Simulation summary

According to r2SCAN, L12 ScIn₃(110) surface (top layer half a plane of ScIn, then 2 In) has a work function of 3.91 eV.

According to r²SCAN with HSE06 band edges, a Ti_Si center in 4H-SiC (space group #186) (2a position (0, 0, 0), optimal growth conditions for forming this defect) has a formation energy with Fermi level at valence band top (charge 0) of 2.33 eV, a formation energy with Fermi level at valence band top (charge -1) of 5.56 eV and a formation energy with Fermi level at valence band top (charge -2) of 9.59 eV.

At the HSE06 level, W on Ta's site in Mg2TaN3 (space group C2/m) (remark: further charges may be stable) shows a transition level above valence band (+1/0) of 1.80 eV, a transition level below conduction band (+1/0) of 0.34 eV, a transition level above valence band (0/-1) of 2.01 eV and a transition level below conduction band (0/-1) of 0.12 eV.

According to r²SCAN with HSE06 band edges, a Li_Sr center in SrMgB₂O₅ (space group #14) (optimal growth conditions for forming the defect) (remark: further charges may be stable) has a formation energy with Fermi level in mid gap of 0.69 eV.